First-principles data

A neutral S antisite on the Bi site (3-fold site) in a sheet of Bi2Sb2S3Se3 (30-atom cell, from the pure elements) was studied in HSE, where its formation enthalpy equals 1.65 eV.

A neutral missing Sn atom (4-fold site) in SnZnO2 (P-1) (32-atom cell) was studied in HSE, where its mean radial shift ⟨Δr⟩ of the defect's first neighbours (negative if inward) equals 0.260 Å and its maximum host-atom displacement Δr_max equals 0.755 Å.

Sc2Pt2Ga3Al (Cm) was studied in HSE, where its theoretical band gap equals 0.00 eV.

Substitutional La on the Sr site in Sr2TiTaO6 (Fm-3m) (1 in 8) was studied in r2SCAN+SOC, where its DOS within ~0.4 eV of E_F equals 0.248 states/eV per atom.

Substitutional Gd on the Ba site (site 2 of 2) in Ba3Zr2TiO9 (P-3m1) (1 in 9) was studied in GGA-PBEsol, where its cell length a equals 5.807 Å, its c equals 7.114 Å and its change in cell volume per atom equals -0.314 %.

ScMnFeB2 (I-4m2) was studied in GGA-PBEsol, where its heat of formation equals -0.57 eV atom⁻¹.

Within HSE, substitutional Al on the Co site (site 1 of 3) in RhCo7 (P-6m2) (1 in 21) (remark: doubtful) is found to have a substitution energy of -1.28 eV.

TiNb3Al8 (Cm) was studied in r²SCAN, where its cell volume per atom equals 16.0 Å³ per atom.

The (001) surface of Ti4SnTe8 (F-43m) (16.9 Å film) was studied in GGA-PBEsol, where its ⟨d_NN⟩ equals 2.729 Å, its separation of the film's two opposite outermost atomic planes equals 14.61 Å and its shortest interatomic distance d_min equals 2.629 Å.

Au2InSn3 (P-6m2) was studied in r²SCAN, where its cell length a equals 4.371 Å and its c equals 18.15 Å.

ScHfIr2 (P4/mmm) was studied in optB86b-vdW (remark: doubtful), where its DOS within ~0.4 eV of E_F equals 0.525 states/eV per atom.

ScRu3Sn2 (P-3m1) was studied in r²SCAN, where its heat of formation equals -0.45 eV atom⁻¹.

Within DFT-LDA, a NiCu4Al2(11-20) slab (R3m) (5.3 Å film) (remark: doubtful: it includes the strain energy of another functional's geometry) is found to have a surface energy γ of 2.03 J m⁻².

A neutral missing Al atom (site 2 of 3) in Ni2AgAl3 (P3m1) (24-atom cell, from the pure elements) was studied in mBEEF (remark: doubtful: it includes the strain energy of another functional's geometry), where its formation enthalpy equals 1.99 eV.

The (101) surface of W2Co (I4/mcm) (7.4 Å film) was studied in r²SCAN, where its surface energy γ equals 3.63 J m⁻².

Within r²SCAN, substitutional Re on the Hg site in stannite Cu2HgSiTe4 (1 in 5) (remark: doubtful) is found to have a total spin moment m_s of the cell of 0.500 μ_B and a largest local magnetic moment (spin contribution) of 0.224 μ_B.